Calculated properties

compound  system  theory  remark  result
reaction Mo(N(CH3)2)4* → Mo(N(CH3)2)3* + N(CH3)2* on Mo(110) precovered with 1.7 N(CH3)2 per nm²  surface cell area 1.75 nm²  harmonic transition-state theory on RPBE//rev-vdW-DF2  may be too fast, as any rise to the separated fragments isn't counted  base-10 logarithm of the reaction probability per incident gas molecule at 300 °C, if not blocked by the layer -11.0
α-cristobalite SiO₂(101) surface with 4.9 single silanol groups per nm²  Mo atom (in C8H19MoN2; bonded to H and 2 N, and to O of the surface) of the adsorbed product of the step O-Mo(NtBu)2(NMe2)* → O-MoH(NtBu)2* + MeN=CH2 (earlier: Mo(NtBu)2(NMe2)2 binds at O-H and loses NMe2 as HNMe2), adsorption density 0.61 nm⁻²  r²SCAN ΔSCF on r²SCAN+rVV10 geometries  not checked against measurements; the product may have lower forms; less sure for a transition metal in a compound  core-level Mo 3d5/2 binding-energy shift (relative to Mo bonded to 4 N in gaseous Mo(NtBu)2(NMe2)2) 0.77 eV; initial-state part of the Mo 3d5/2 shift (relative to Mo bonded to 4 N in gaseous Mo(NtBu)2(NMe2)2) 1.13 eV; final-state (screening) part of the Mo 3d5/2 shift (relative to Mo bonded to 4 N in gaseous Mo(NtBu)2(NMe2)2) -0.36 eV
Ir(111) with adsorbed SiH₃OC(CH₃)(CHC(CH₃)(O))  -  optB88-vdW//rev-vdW-DF2  the same calculation in rev-vdW-DF2 missed its lab check on binding energies; a lower, chelated state may have been missed  adsorption free energy in the harmonic approximation at 200 °C and 10 Pa -0.13 eV; adsorption free energy in the harmonic approximation at 300 °C and 10 Pa 0.17 eV; adsorption free energy in the harmonic approximation at 400 °C and 10 Pa 0.46 eV
a-InGaZnO₄  O atom (bonded to 2 In and 2 Zn at 1.91 to 2.33 Å), quenched, defect-free, sample ID 5  HSE06 on r²SCAN geometries  such values missed their lab check; a learned potential made the glass  ¹⁷O C_Q -2.95 MHz
the gas-phase dissociation SiH(OH) → Si(OH) + H  -  ωB97M-V//ωB97X-D3(BJ)  not checked against measurements  bond dissociation energy (BDE) at 0 K 3.17 eV
amorphous SiCN:H dielectric whose H atomic fraction is 39% (represented by Si₃₆N₂₂C₂₈H₅₄)  one HF molecule, closest guest–host pair H···H at 1.88 Å, in one cell's bottleneck centred 1.91 Å from the nearest atom of the glass without the guest  rev-vdW-DF2 on r²SCAN+rVV10 geometries  not checked against measurements; the glass is a bond-switching model; for the intact gas, which may also react with the glass  activation energy of permeability (peak of the lowest-barrier path across the glass, gas-phase reference) -0.10 eV; activation energy for diffusion, from the most stable site to the top of the easiest path through the glass 0.63 eV
diffusion of the Al vacancy along the Σ3 (111)[1-10] symmetric tilt grain boundary in CsCl-type RhAl  -  RPBE  not checked against measurements  energy barrier to migration along [11̄0] 1.69 eV; energy barrier to migration along [112̄] 1.69 eV; excess migration barrier over bulk for the easiest direction -0.26 eV; migration barrier in the easiest direction minus the bulk's, plus the segregation energy -0.95 eV
β-Si₃N₄(0001) with surface group densities of 6.0 nm⁻² (OH) and 6.0 nm⁻² (NH)  reaction O-[C4H12NSi]* + MoO2Cl2 → O-MoOCl2(O[C4H12NSi])* at a full inhibitor layer of bis(dimethylamino)dimethylsilane (bound by SiMe2(NMe2)2 + H* → SiC4H12N* + C2H7N; 2.0 per nm²), 1.50 nm² supercell  HSE06-D3(BJ)//r²SCAN+rVV10  not checked against measurements; from a constrained structure, not a true saddle; the slab has a lower form  transition-state energy relative to the separated reactants 1.94 eV; activation energy from the adsorbed state 2.61 eV
amorphous In-Ga-Zn-O (In:Ga:Zn = 3:1:1)  In atom (with a share of the trapped electrons; neighbours O at 2.06, 2.27, 2.27 and 2.65 Å; nearest metal Ga at 2.91 Å; 3.59 Å from the defect) at interstitial H (charge -1; as a hydroxyl; nearest metals Ga at 2.4 Å, Zn at 2.7 Å, Ga at 2.8 Å, Zn at 2.8 Å and Zn at 3.0 Å)  r²SCAN ΔSCF  not checked against measurements; a learned potential made the glass; it may ionize in a larger cell; metals trap two of the electrons, and in HSE06 such forms are almost never as stable as charge +1; includes a lasting rearrangement of the glass; without the cell's charged background, about 0.2 eV higher per unit of positive charge  In 3d core-level shift (CLS) from the mean In binding energy in the pristine film -0.79 eV
the reaction NH3* + F* → NH2* + HF* on Si-terminated CoSi2(111)  -  harmonic transition-state theory on rev-vdW-DF2  this method missed its lab check on barriers  log10 of the reverse rate constant in s⁻¹ at 300 °C, per site at unit coverages 9.2
monoclinic hafnium oxide  Rhᵢ center, charge -1, atom: Rh with 4 O at 2.02 to 2.50 Å and 5 Hf at 2.55 to 2.83 Å, part of the defect  PBEsol ΔSCF on r²SCAN geometries  such values missed their lab check, which had only other elements  Rh 3d XPS chemical shift vs. Rh on the Hf site (q = -1) -3.14 eV
monoclinic P21/c HfO₂ co-doped with La (6.25%) and Mo (3.12%) on the cation sublattice  fully relaxed, single Hf₂₉La₂MoO₆₄ SQS  PBEsol  not checked against measurements  min(apc, bpc, cpc) 5.134 angstrom; middle pseudocubic lattice parameter 5.208 angstrom; longest edge of the pseudocubic cell 5.303 angstrom
adsorbed CH₃CH(CH₂)CH₃ on the Al/Ni-terminated (110) surface of NiAl  surface cell area 0.94 nm²  optB88-vdW//rev-vdW-DF2  not checked against measurements; the surface itself rearranges; at best metastable in rev-vdW-DF2; a forced packing, past saturation  mean formation energy per adsorbate at 7.5 per nm², against CH₄(g) and H₂(g) 4.49 eV
gas-phase oxidative-addition pathway from CoCl₂ + SiH₄ to CoH(SiH₃)Cl₂  -  r²SCAN-D4//ωB97X-D3(BJ)  the same calculation in ωB97M-V missed its lab check on transition metals' reaction enthalpies; a species has a lower, rearranged form; a species is a high-lying sextet, not what would really form  heat of reaction ΔH at 298 K 227.7 kJ/mol
second transition state in the aqueous cleavage of the Zr-O bond of Zr(OH)2F-OZr(OH)3 (a cluster model of ZrO2) by H2O2 (keeping its O-O bond)  3 further explicit waters, etchant at 1 mol/L, a path on which the metal first binds the new group; at this point: H transfer  B3LYP-D4/C-PCM  -  Zr–O distance to the leaving group 2.147 angstrom; imaginary frequency (absolute value) 238 cm^-1
fifth intermediate in the aqueous oxidation of the Ga-As bond of GaCl2(H2O)-AsH2 (a cluster model of GaAs) by Br2  3 further explicit waters, etchant at 1 mol/L, multistep oxidation; at this point: with the bond whole and a new group other than water on the metal after the oxidant has split  ωB97M-V/SMD//B3LYP-D4  -  WBI(Ga–As_leaving) 0.69; IAO partial charge of the central Ga 0.62 e; IAO charge on the leaving As 0.89 e; bond order (Wiberg) of the new Ga–Br linkage 0.89